The (110) surface of Mn3Si (space group Fm-3m) (8.0 Å film) was studied in PBE, where its work function equals 4.61 eV.